Calculated properties

Compound & Theory & Remark & Result \\
\hline
NiSi on a ZnTe(110) substrate & DFT-r2SCAN & - & interfacial energy σ 1.42 J m⁻² \\
thortveitite-type Ca$_2$As$_2$O$_7$ & DFT-r2SCAN & - & magnetization M 0.00 μB/atom \\
Fm-3m Pd(111) on P-3m1 BaMg2Sb2(0001) & r2SCAN+rVV10 & - & shortest interatomic distance across the interface 2.58 Å; interfacial dipole shift 1.83 eV \\
GdAlO$_3$(001) with an Ir(110) overlayer & r2SCAN+rVV10 & this method failed a lab check: work of separation & separation work 2.18 J m⁻² \\